DFT results

1. Mn2YPN (No. 63), La(Y) center, on 1 of 6 sublattice sites: hybrid DFT (HSE06) (remark: doubtful: it includes the strain energy of another functional's geometry) energy of substitution -0.03 eV
2. thortveitite (scandium disilicate), Er(Sc) center, on 1 of 8 sublattice sites: DFT (PBEsol) energy of substitution 0.35 eV